DFT results

Q: What does GFN1-xTB (tight binding) give for B7N3As2Sb2 in #160?
A: The DOS near EF (about ±0.4 eV) is 0.088 states/eV per atom.

Task: estimate the r2SCAN-L result for Mg2La2Sb2C in #139 (remark: doubtful: it includes the strain energy of another functional's geometry).
Answer: formation enthalpy -0.81 eV atom⁻¹

Q: What does HSE06 give for Ti4PtS10 in #12 (+3% (001) biaxial strain)?
A: The theoretical energy gap is 0.94 eV.

Task: estimate the MACE-MPA-0 (machine-learned potential) result for InSbSe2 in P4/mmm (remark: doubtful: the cell is unstable against strain in DFT).
Answer: bulk modulus B 41 GPa